Simulation summary

Crystal, Symmetry, Case, Theory, Remark, Result
Au5Cu6Zn, Immm, "Hg substituting for Au (site 2 of 3), 1 in 15", HSE, doubtful: it includes the strain energy of another functional's geometry, substitution energy 0.33 eV
(112̄0)-oriented trigonal AuAg₄In surface, No. 156, 4.4 Å film, r²SCAN, doubtful, work function 4.55 eV
rhombohedral Zn₂Cr₃GaSe₈, No. 166, "neutral missing Zn atom, 28-atom cell, from the pure elements", GGA-PBEsol, not the ground state, formation energy 1.78 eV
Gd2Pd6In, P-3m1, -, MACE-MPA-0 (machine-learned potential), -, volume 19.6 Å³/atom
trigonal Ti₆In₂O, No. 164, -, HSE, doubtful: it includes the strain energy of another functional's geometry, formation energy -0.78 eV/atom
monoclinic Sn₃GeSi₁₂, No. 8, "neutral missing Sn atom (next to 3 Si and 1 Sn), 32-atom cell", DFT-LDA, -, density of states within about 0.4 eV of the Fermi level 0.158 states/eV per atom
Sc2Pt4AlSi3, P-4m2, "Ge substituting for Si (8-fold site), 1 in 12", HSE, -, substitution energy 0.43 eV
(100)-oriented monoclinic Ru₅Rh surface, No. 12, 14.1 Å film, HSE, -, computed band gap 0.00 eV
(001)-oriented monoclinic Ta₆Nb₅ surface, No. 12, 18.5 Å film, HSE, -, work function 3.80 eV
TiFe2Al, P4/mmm, -, GGA-PBEsol, -, density of states within about 0.4 eV of the Fermi level 0.955 states/eV per atom; largest spin moment on one atom 0.448 μB
Mg₂CuAl, -, "(0001)-oriented film, about 13 Å thick (on the ordered crystal's own axes)", r²SCAN, doubtful, work function 2.78 eV
monoclinic Mg₆Ag₅Sn, No. 12, "neutral missing Ag atom (site 3 of 3), 24-atom cell", HSEsol, -, density of states within about 0.4 eV of the Fermi level 0.256 states/eV per atom
tetragonal Ni₂PdCd₄, No. 139, -, GGA-PBEsol, doubtful: the cell and its end members may not have kept one structure, energy of mixing from Pd3Cd4 and Ni3Cd4 in the Immm structure 4.115 meV/atom
Ga4PAs3, P-4m2, "neutral P vacancy, 32-atom cell, from the pure elements", r²SCAN+D4, doubtful: it includes the strain energy of another functional's geometry, formation energy 3.70 eV
Ir2Co5, C2/m, -, r²SCAN, -, formation energy 0.01 eV/atom
orthorhombic CdSn₂S₃, No. 44, "atomically thin sheet, 2 layers", mBEEF, -, ionization potential 4.71 eV